First-principles data

GFN1-xTB (tight binding) run on B₃AlP₃As (Amm2, orthorhombic) finished: lowest optical phonon at the zone centre (negative if imaginary) = -61.79 cm⁻¹
WC run on Ba₂AgSb (R3m, rhombohedral) finished: calculated band gap = 0.5 eV
PBEsol+DMFT run on Zr2Ni2AlSb (I-42d) finished: calculated band gap = 0.4 eV
LAK run on YTl₂BiSe₂S₂ (P2/m, monoclinic) finished: formation energy = -1.1 eV per atom